Calculations on AuBr (P42/ncm) with HSE06+D3 yield a computed energy gap of 2.72 eV. Calculations on GeBrCl (Pnma) with r2SCAN yield a high-frequency relative permittivity of 4.72. With r2SCAN, we obtain for CaMg3Ge4P8 (P-4) a volume per atom of 22.8 Å³/atom. Calculations on KIO3 (R3c) with r2SCAN+rVV10 yield a net spin moment of 0.00 μB/atom. Calculations on GaTeBr (Pnnm) with r2SCAN+rVV10, averaged at 300 K yield a mean hole effective mass m_h* of 0.81 m0. Calculations on PbAl2S4 (I-4) with r2SCAN+rVV10 yield a net spin moment of 0.00 μB/atom. Calculations on Li2ZnGa (R-3m) with r2SCAN+rVV10 yield a ρ_calc of 4.39 g/cm^3, a decomposition energy (negative if stable) of 6 meV atom⁻¹, a cohesive energy (E_coh) of 2.31 eV atom⁻¹ and a density of states at the Fermi level of 0.22 per eV per atom. With r2SCAN, we obtain for NaCdAs (Pnma) an average electron effective mass of 0.04 m0. Calculations on AlGeF7 (Imma) with r2SCAN yield a ρ_calc of 3.40 g/cm^3, a decomposition energy (negative if stable) of -2 meV atom⁻¹ and a cohesive energy (E_coh) of 4.64 eV atom⁻¹. Calculations on Cs3SrCl5 (Cm) with PBEsol yield a ρ_calc of 3.45 g/cm^3. With PBEsol, we obtain for PaRh2Cu (P4/mmm) a formation enthalpy of -0.70 eV atom⁻¹. With r2SCAN+rVV10, we obtain for Rb2CuRhBr6 (R-3) (remark: without LO-TO splitting) a highest phonon wavenumber at q = 0 (without LO–TO splitting) of 220 cm^-1.